m-HfO2 (001) slab in vacuum (P21/c, 6 cation layers), 2×1 cell, bare, doped with 2 Gd for Hf and 1 O vacancy per 53 Å² cell, dopants in the second cation layer by LDA on r²SCAN+rVV10 geometries (remark: not checked against measurements; includes a move of the O vacancy to the surface) → dopant solution energy (bixbyite Gd2O3 consumed, monoclinic HfO2 formed) 0.217 eV per Gd, change in E_vac(dopant side) − E_vac(far side) due to doping -1.03 eV